{"compound": "NiCu2Al", "space_group": "I-4m2", "system": "neutral Al-on-Ni antisite, 32-atom cell", "method": "PBEsol", "electronic DOS in a window of about ±0.4 eV centered on the Fermi energy [states/eV per atom]": 0.403}
{"compound": "InNb₁₂Sb₃", "space_group": "No. 47", "system": "neutral missing niobium atom (site 3 of 5), 32-atom supercell", "method": "HSE06", "remark": "doubtful: the average over energy may be far from the value at the Fermi level itself, and can even change the other way", "electronic DOS in a window of about ±0.4 eV centered on the Fermi energy [states/eV per atom]": 0.602}
{"compound": "δ′-niobium nitride", "system": "antimony at the niobium position, substitution level 1/18", "method": "BEEF-vdW", "electronic DOS in a window of about ±0.4 eV centered on the Fermi energy [states/eV per atom]": 0.250}
{"compound": "Mg4HfZrFe2Rh8", "space_group": "I4/mmm", "method": "r2SCAN", "electronic DOS in a window of about ±0.4 eV centered on the Fermi energy [states/eV per atom]": 0.257, "degree of spin polarisation around EF [%]": 2.80, "largest on-site spin moment [μ_B]": 3.429}
{"compound": "VInMgCl₆", "space_group": "No. 149", "system": "neutral interstitial vanadium, 27-atom supercell", "method": "HSE06", "electronic DOS in a window of about ±0.4 eV centered on the Fermi energy [states/eV per atom]": 0.107, "degree of spin polarisation around EF [%]": 95.38, "net μ_spin per cell [μ_B]": 11, "largest on-site spin moment [μ_B]": 2.505}
{"compound": "Al₄CuNiWRu", "space_group": "No. 42", "method": "HSE06", "electronic DOS in a window of about ±0.4 eV centered on the Fermi energy [states/eV per atom]": 0.244}
{"compound": "In₈N₃As₅", "space_group": "No. 119", "system": "selenium at the arsenic position (site 1 of 2), substitution level 1/10", "method": "r2SCAN+SOC", "electronic DOS in a window of about ±0.4 eV centered on the Fermi energy [states/eV per atom]": 0.097}
{"compound": "YAuSi", "space_group": "P63mc", "system": "neutral Y vacancy, 24-atom cell", "method": "optB88-vdW", "electronic DOS in a window of about ±0.4 eV centered on the Fermi energy [states/eV per atom]": 0.455}
{"compound": "Zr₈C₄O₃", "space_group": "No. 12", "method": "r2SCAN+D3(BJ)-ATM", "electronic DOS in a window of about ±0.4 eV centered on the Fermi energy [states/eV per atom]": 0.332}
{"compound": "D022 Pd₃Nb", "space_group": "No. 139", "system": "tungsten at the niobium position, substitution level 1/9", "method": "r2SCAN", "electronic DOS in a window of about ±0.4 eV centered on the Fermi energy [states/eV per atom]": 0.493}
{"compound": "zirconium monogermanide (ZrGe)", "space_group": "No. 15", "method": "TPSS", "electronic DOS in a window of about ±0.4 eV centered on the Fermi energy [states/eV per atom]": 0.379}
{"compound": "LaIrAl6", "space_group": "P4/mmm", "system": "neutral Ir-on-La antisite, 32-atom cell", "method": "r2SCAN+SOC", "electronic DOS in a window of about ±0.4 eV centered on the Fermi energy [states/eV per atom]": 0.415}